- Pb2Sn4Se3Te3 [P2/m], Au_Sn center (site 2 of 2), 1-in-8 replacement: PET-OMAD-S (machine-learned potential) energy of substitution 1.1 eV
- Na4MgTe2Cl2 [I4/mmm], (100) slab, 11.8 Å thin film: HSEsol EA 2.7 eV
- RhCuAl2 [P4/mmm], Hg_Al center, 1-in-16 replacement: PBEsol energy of substitution 1.6 eV
- TaNb2CN2 [P3m1], Bi_Nb center (next to 6 N), 1-in-8 replacement: r2SCAN energy of substitution 7.2 eV